DFT results

BaIn6Sn [P4/mmm]
functional: r2SCAN
unscreened Drude plasma frequency ħω_p: 4.96 eV
minimum unscreened plasma energy over polarizations: 2.38 eV
energy of the lowest-lying plasmon: 10.77 eV
LSPR quality factor −ε′/ε″ (λ = 633 nm): 0.14
opaque-surface solar absorptance α_sol: 33 %
VLT (10 nm film): 16 %

YRh2In [P4/mmm]
functional: r2SCAN
unscreened Drude plasma frequency ħω_p: 3.57 eV
minimum unscreened plasma energy over polarizations: 2.65 eV
energy of the lowest-lying plasmon: 11.94 eV
LSPR quality factor −ε′/ε″ (λ = 633 nm): 0.24
opaque-surface solar absorptance α_sol: 45 %
VLT (10 nm film): 35 %